Crystal	Case	Theory	Remark	Result
2×1-reconstructed silicon (001) surface passivated with hydrogen	neutral Sb atom on Si's site, lateral cell size 2.36 nm²	rev-vdW-DF2//r²SCAN+rVV10	r2SCAN+rVV10 missed its lab check; a state is metallic, and so sensitive to the k-mesh	segregation energy from the ninth atomic layer to the top atomic layer (negative if favourable) 0.31 eV; segregation energy from the ninth atomic layer to the second atomic layer, negative if favorable -0.06 eV; segregation energy L9 → L3 (between dimer rows), negative if segregation is favoured -0.06 eV; energy to move the atom from the ninth to the third atomic layer below a dimer row, negative if favourable 0.08 eV; energy to move the atom from the ninth to the fourth atomic layer in the trough between dimer rows, negative if favourable -0.08 eV; segregation energy from the ninth atomic layer to the fourth atomic layer (under a dimer row), negative if favorable 0.13 eV
amorphous In-Zn oxide (In:Zn = 1:2)	Zn atom (bonded to 4 O; 3.72 Å from the defect) at an O vacancy holding two H (charge 0; as two H on metals; the missing O was bonded to 1 In and 3 Zn; nearest metals Zn at 1.9 Å, Zn at 2.0 Å, In at 2.1 Å, Zn at 2.7 Å and Zn at 2.9 Å)	r²SCAN	such values missed their lab check; a learned potential made the glass	⁶⁷Zn C_Q 35.0 MHz; electric field gradient asymmetry parameter 0.12